Relaxed structures from a DFT study of Sb on Al's site in Ga7AlAs8 (F-43m)

They can include metastable forms and reference structures, such as a clean host or a free molecule. Learned potentials proposed many of the starting structures, and made any amorphous part.

A periodic cell (Al3As32Ga28Sb, charge +1, net moment 1 μB), relaxed in HSE06 with forces of up to 0.14 eV/Å left:
64
Lattice="0 11.3396 0 -11.3396 0 0 0 0 11.3396" pbc="T T T"
Al -0.014 5.656 0.013
Al -5.68 11.322 0.013
As -7.097 1.405 1.392
As -1.413 1.416 1.413
As -9.931 4.24 1.393
As -4.245 4.25 1.393
As -7.086 7.091 1.393
As -1.416 7.095 1.415
As -9.92 9.923 1.413
As -4.24 9.92 1.415
Ga -8.511 0.009 2.825
Ga -11.327 2.825 2.825
Ga -5.632 2.781 2.766
Ga -2.806 5.632 2.805
Ga -8.554 5.704 2.766
Ga -11.338 8.509 2.826
Ga -5.704 8.53 2.805
Ga -2.826 11.337 2.826
As -7.202 4.133 4.072
As -4.246 1.409 4.246
As -1.393 4.25 4.244
As -9.927 7.09 4.246
As -4.188 7.148 4.185
As -7.086 9.943 4.244
As -1.416 9.919 4.24
As -9.942 1.393 4.254
Ga -2.766 2.781 5.632
Ga -8.553 8.569 5.632
Ga -5.666 0.007 5.666
Ga -8.532 2.804 5.673
Sb -5.72 5.614 5.719
Ga -11.329 5.67 5.666
Ga -2.807 8.528 5.702
Al -0.013 11.322 5.679
As -7.08 1.424 7.08
As -1.392 1.405 7.096
As -9.912 4.255 7.08
As -1.394 7.092 7.086
As -9.93 9.943 7.096
As -4.244 9.942 7.085
As -4.073 4.133 7.202
As -7.201 7.261 7.201
Ga -8.501 0.011 8.501
Ga -2.825 0.009 8.51
Ga -11.325 2.835 8.501
Ga -5.673 2.804 8.532
Ga -8.532 5.663 8.531
Ga -11.327 8.511 8.511
Ga -2.767 5.704 8.553
Ga -5.632 8.569 8.553
As -9.921 1.416 9.92
As -4.255 1.393 9.942
As -1.393 4.24 9.93
As -7.081 4.255 9.911
As -9.943 7.081 9.942
As -4.247 7.09 9.926
As -7.096 9.943 9.93
As -1.413 9.923 9.92
Ga -11.336 0 11.336
Ga -8.502 2.835 11.324
Ga -2.826 2.824 11.325
Ga -5.667 5.669 11.327
Ga -8.512 8.51 11.326
Ga -2.827 8.509 11.337

A periodic cell (Al3As32Ga28Sb), relaxed in HSE06:
64
Lattice="0 11.3396 0 -11.3396 0 0 0 0 11.3396" pbc="T T T"
Al -0.034 5.67 0.034
Ga -2.832 8.503 0.018
Al -5.665 11.302 0.036
As -7.093 1.397 1.361
As -1.414 1.401 1.414
As -9.939 4.244 1.363
As -4.231 4.253 1.376
As -7.082 7.106 1.376
As -9.934 9.921 1.415
As -1.461 7.069 1.46
As -4.267 9.873 1.46
Ga -5.634 2.776 2.721
Ga -8.558 5.702 2.722
Ga -8.514 0.018 2.808
Ga -11.319 2.821 2.808
Ga -0.019 8.503 2.831
Ga -2.833 11.316 2.831
Ga -2.888 5.64 2.887
Ga -5.696 8.447 2.889
As -7.202 4.133 3.952
As -4.232 1.429 4.232
As -1.377 4.253 4.231
As -9.907 7.103 4.232
As -7.083 9.96 4.23
As -9.956 1.38 4.25
As -1.462 9.874 4.265
As -4.378 6.956 4.377
Ga -8.503 2.832 5.592
Ga -2.722 2.776 5.634
Ga -8.56 8.613 5.633
Ga -5.655 0.022 5.655
Ga -11.314 5.681 5.655
Ga -2.889 8.447 5.694
Al -0.036 11.3 5.663
Sb -5.955 5.382 5.955
As -1.36 1.396 7.092
As -7.054 1.469 7.053
As -9.866 4.282 7.052
As -1.377 7.106 7.082
As -9.94 9.974 7.091
As -4.23 9.959 7.082
As -3.952 4.132 7.202
As -7.205 7.383 7.203
Ga -8.474 0.043 8.474
Ga -2.808 0.018 8.513
Ga -5.592 2.831 8.502
Ga -11.291 2.862 8.475
Ga -8.505 5.742 8.503
Ga -11.318 8.528 8.513
Ga -2.723 5.702 8.558
Ga -5.634 8.613 8.558
As -9.903 1.433 9.901
As -1.363 4.244 9.94
As -7.053 4.282 9.864
As -4.233 7.104 9.906
As -1.415 9.921 9.932
As -7.091 9.973 9.94
As -4.251 1.38 9.956
As -9.956 7.086 9.955
Ga -11.325 0.01 11.324
Ga -2.808 2.821 11.318
Ga -8.475 2.862 11.289
Ga -5.655 5.681 11.312
Ga -8.515 8.528 11.318

A periodic cell (Al3As32Ga28Sb, charge +2), relaxed in DD-RSH-CAM:
64
Lattice="0 11.3396 0 -11.3396 0 0 0 0 11.3396" pbc="T T T"
Ga -8.516 2.819 0.007
Ga 0 11.336 0
As -7.087 1.408 1.411
As -1.411 1.422 1.409
As -9.927 4.249 1.409
As -4.248 4.253 1.4
As -7.082 7.088 1.4
As -1.395 7.101 1.396
As -9.914 9.925 1.41
As -4.235 9.941 1.394
Ga -8.509 0.002 2.829
Ga -2.821 0.006 2.821
Ga -11.333 2.827 2.828
Ga -5.62 2.795 2.791
Ga -2.779 5.626 2.778
Ga -8.54 5.714 2.79
Ga -11.329 8.514 2.822
Ga -5.709 8.558 2.776
As -4.248 1.403 4.247
As -7.166 4.17 4.185
As -1.401 4.253 4.247
As -9.931 7.087 4.247
As -4.153 7.183 4.153
As -7.082 9.934 4.247
As -1.395 9.94 4.235
As -9.928 1.407 4.252
Ga -2.792 2.795 5.619
Ga -8.542 8.545 5.619
Ga -5.666 0.001 5.664
Ga -8.547 2.789 5.728
Ga -11.335 5.669 5.665
Sb -5.653 5.681 5.655
Ga -2.778 8.557 5.709
Al -11.337 11.338 5.677
As -7.091 1.391 7.091
As -1.412 1.409 7.086
As -9.944 4.245 7.091
As -1.4 7.087 7.081
As -9.926 9.925 7.088
As -4.249 9.935 7.08
As -4.184 4.168 7.167
As -7.168 7.152 7.165
Ga -2.829 0.002 8.507
Ga -5.729 2.788 8.547
Ga -0.007 2.819 8.514
Ga -8.547 5.607 8.547
Ga -2.791 5.715 8.54
Ga -11.334 8.507 8.508
Ga -5.62 8.544 8.539
Ga -8.516 11.33 8.516
As -9.926 1.411 9.925
As -4.251 1.407 9.927
As -7.092 4.244 9.944
As -1.41 4.248 9.925
As -9.929 7.085 9.927
As -4.249 7.087 9.932
As -7.087 9.924 9.925
As -1.41 9.926 9.915
Ga -2.829 2.828 11.331
Al -11.338 5.659 11.336
Ga -5.666 5.669 11.335
Ga -8.509 8.507 11.332
Ga -2.822 8.513 11.328
Al -5.678 11.338 11.335

A periodic cell (Al3As32Ga28Sb, charge +1, net moment 1 μB), relaxed in DD-RSH-CAM with forces of up to 0.10 eV/Å left:
64
Lattice="0 11.3396 0 -11.3396 0 0 0 0 11.3396" pbc="T T T"
Al -0.013 5.657 0.012
Al -5.679 11.322 0.012
As -7.092 1.399 1.387
As -1.413 1.416 1.412
As -9.937 4.244 1.388
As -4.245 4.25 1.392
As -7.085 7.091 1.392
As -1.411 7.089 1.411
As -9.92 9.923 1.412
As -4.247 9.925 1.411
Ga -8.512 0.009 2.826
Ga -11.327 2.824 2.826
Ga -5.633 2.782 2.765
Ga -2.808 5.631 2.806
Ga -8.554 5.703 2.766
Ga -5.704 8.529 2.806
Ga 0.001 8.509 2.825
Ga -2.826 11.336 2.826
As -7.197 4.138 4.079
As -4.244 1.41 4.244
As -1.393 4.25 4.244
As -9.925 7.091 4.245
As -4.192 7.144 4.189
As -7.085 9.943 4.244
As -1.411 9.924 4.246
As -9.946 1.39 4.258
Ga -2.766 2.782 5.632
Ga -8.553 8.569 5.633
Ga -5.665 0.007 5.665
Ga -8.533 2.803 5.673
Sb -5.719 5.614 5.719
Ga -11.329 5.67 5.666
Ga -2.808 8.527 5.702
Al -0.013 11.322 5.678
As -7.08 1.424 7.079
As -1.388 1.399 7.091
As -9.912 4.256 7.079
As -1.393 7.092 7.085
As -9.936 9.948 7.091
As -4.244 9.943 7.085
As -4.079 4.137 7.197
As -7.197 7.255 7.196
Ga -8.501 0.01 8.501
Ga -2.826 0.009 8.511
Ga -11.326 2.835 8.501
Ga -5.674 2.803 8.532
Ga -8.533 5.662 8.532
Ga -11.327 8.51 8.511
Ga -2.767 5.703 8.553
Ga -5.633 8.569 8.553
As -9.919 1.417 9.919
As -4.258 1.389 9.945
As -1.389 4.245 9.937
As -7.08 4.256 9.911
As -9.946 7.078 9.945
As -4.245 7.091 9.925
As -7.092 9.947 9.936
As -1.413 9.924 9.92
Ga -11.336 0 11.336
Ga -8.502 2.835 11.325
Ga -2.827 2.823 11.326
Ga -5.666 5.67 11.327
Ga -8.512 8.509 11.326
Ga -2.826 8.509 11.338

A periodic cell (Al3As32Ga28Sb), relaxed in DD-RSH-CAM:
64
Lattice="0 11.3396 0 -11.3396 0 0 0 0 11.3396" pbc="T T T"
Al -0.037 5.67 0.038
Ga -2.832 8.502 0.017
Al -5.665 11.299 0.039
As -7.092 1.396 1.359
As -1.415 1.401 1.415
As -9.94 4.245 1.36
As -4.228 4.257 1.374
As -7.078 7.109 1.374
As -9.934 9.921 1.415
As -1.461 7.067 1.46
As -4.268 9.873 1.46
Ga -5.629 2.775 2.717
Ga -8.559 5.707 2.717
Ga -8.515 0.018 2.808
Ga -11.319 2.821 2.808
Ga -0.018 8.502 2.832
Ga -2.834 11.317 2.832
Ga -2.892 5.642 2.891
Ga -5.693 8.443 2.892
As -7.203 4.133 3.945
As -4.233 1.431 4.233
As -1.375 4.257 4.228
As -9.905 7.103 4.233
As -7.08 9.961 4.227
As -9.96 1.376 4.255
As -1.462 9.874 4.266
As -4.392 6.942 4.391
Ga -8.503 2.833 5.591
Ga -2.717 2.775 5.629
Ga -8.561 8.618 5.628
Ga -5.655 0.023 5.655
Ga -11.313 5.681 5.655
Ga -2.893 8.443 5.691
Al -0.039 11.297 5.664
Sb -5.971 5.366 5.971
As -1.358 1.395 7.091
As -7.053 1.473 7.052
As -9.862 4.283 7.051
As -1.375 7.109 7.079
As -9.941 9.977 7.09
As -4.227 9.961 7.079
As -3.945 4.131 7.203
As -7.206 7.391 7.204
Ga -8.472 0.045 8.473
Ga -2.808 0.019 8.514
Ga -5.592 2.832 8.502
Ga -11.289 2.864 8.473
Ga -8.504 5.743 8.503
Ga -11.318 8.528 8.514
Ga -2.718 5.707 8.559
Ga -5.629 8.617 8.559
As -9.902 1.432 9.901
As -1.361 4.246 9.941
As -7.052 4.283 9.86
As -4.233 7.103 9.904
As -1.415 9.921 9.932
As -7.089 9.976 9.941
As -4.255 1.376 9.96
As -9.96 7.081 9.96
Ga -11.325 0.01 11.324
Ga -2.808 2.821 11.318
Ga -8.473 2.863 11.287
Ga -5.655 5.681 11.311
Ga -8.515 8.527 11.317
